DFT results

Calculations on the (100) surface of CuSn2GaO4 (space group C2/m) (11.3 Å film) with hybrid DFT (HSE06) yield an IP of 5.06 eV.
Calculations on LaNi2Al3 (space group P6/mmm) with DFT-PBEsol yield an electronic density of states near the Fermi level (within about 0.4 eV) of 0.643 states/eV per atom.